{"formula": "Y4AlSeS2", "sg": "P2/m", "xc": "DFT-r2SCAN", "volume [A^3/atom]": 23.4}